compound  space group  system  method  remark  result
In4NPAs2  R3m  -4.5% uniaxial strain along [0001]  LDA  -  density of states within about 0.2 eV of the Fermi level 0.077 states/eV per atom; energy relative to the unstrained cell 16.41 meV/atom; uniaxial stress, positive in tension -4.824 GPa
ZrTi2PbS6  No. 123  -  r2SCAN  doubtful  density of states within about 0.2 eV of the Fermi level 0.512 states/eV per atom
TiBrCl  Imma  -  PBE  -  volume 22.6 Å³/atom
ScTi3N  No. 221  at 1.5 GPa  PET-OMAD-S (machine-learned potential)  -  volume 14.6 Å³/atom